Calculated properties

Formula, Symmetry, Case, Theory, Unit-cell parameter a [angstrom], Unit-cell edge length c [angstrom], Mass density [g/cm^3], Mean distance to the closest neighbouring atom [angstrom], Minimum distance from Pd to its nearest neighbors [angstrom], First-shell Pd bond distance (max.) [angstrom]
tetragonal Zn3PdRh2, "P4/mmm, tetragonal", P = 12 GPa, DFT (r2SCAN), 2.945, 8.806, 11.05, 2.536, 2.575, 2.575